Computed values

rVV10 predicts that Ge₄SOSeTe in No. 6 (remark: doubtful: the cell and its end members may not have kept one structure) has a ΔH_mix relative to Ge₄S₂SeTe (Pm) and Ge₄O₂SeTe (Pm) of 30.36 meV atom⁻¹.